Calculated properties

| Formula | Space group | Case | Method | Remark | Result |
|---|---|---|---|---|---|
| triclinic tin(IV) iodate (Sn(IO3)4) | P-1 | tin self-interstitial | r²SCAN+rVV10 with HSE06 band edges | further charges may be stable | zero-phonon line for hole capture in charge state +3 2.12 eV; Franck-Condon shift d_FC for capture of a hole by a center of charge +3 0.92 eV; mean phonon energy of the q → q + 1 hole-capture transition with q = +3 60 meV; Huang–Rhys factor (lower bound) for hole capture in the +3 charge state 15.2; classical hole capture barrier from the configuration coordinate diagram (initial charge +3) 0.40 eV; vertical emission energy for radiative hole capture by the +3 state 1.21 eV |
| triclinic aluminum vanadate (AlVO4) | P-1 | chlorine incorporated on the oxygen sublattice, Wyckoff position 2i (0.48, 0.38, 0.29) | r²SCAN with HSE06 band edges | further charges may be stable | Huang–Rhys factor (lower bound) for hole capture in the 0 charge state 12.4 |
| Y3ONS2 | C2/m | F on S's site, site 4i at 0.22 0 0.15, in the growth that favours it most | r²SCAN with HSE06 band edges | further charges may be stable | ΔH_f (E_F = E_VBM + E_g/2) 0.09 eV |
| Sr3Ga3SbSi2O14 | P321 | W on Sb's site | r²SCAN with HSE06 band edges | - | charge-state transition level (0/+) referenced to the VBM 4.32 eV; charge-state transition level (0/+) under the CBM 1.19 eV; charge-state transition level (-/0) under the CBM 0.36 eV |
| ScHf2Zn | I4/mmm | - | r2SCAN | - | shear elastic modulus 60.5 GPa; Young's modulus 149 GPa; transverse contraction ratio 0.23; bulk modulus 93.4 GPa; elastic anisotropy (universal index) 0.81 |
| ZrCoGe | Pnma | - | r²SCAN with spin–orbit coupling | - | Zr orbital moment for magnetization along the b axis 0.000 Bohr magnetons; orbital moment of Zr for a-axis magnetisation 0.003 Bohr magnetons |
| Sc6FeBi2 | P-62m | - | r²SCAN with spin–orbit coupling | - | magnetocrystalline anisotropy K 0.22 MJ/m³; magnetic anisotropy energy (MAE) 0.29 meV per magnetic atom |
| monoclinic Ga2IrY2 | C2/m | - | r2SCAN | - | electric field gradient V_zz at Ir -20.7 ×10²¹ V/m²; electric field gradient asymmetry η at the iridium nucleus 0.38; absolute value of the nuclear quadrupole coupling constant of iridium 408 MHz; highest pure quadrupole resonance frequency of iridium 209 MHz |